Calculated properties

v2-sregTM run on Pd-Au-Ag-Cu compound PdAuAgCu in P4mm, (110) slab, 8.1 Å thick layer finished: E_vac − EF = 4.77 eV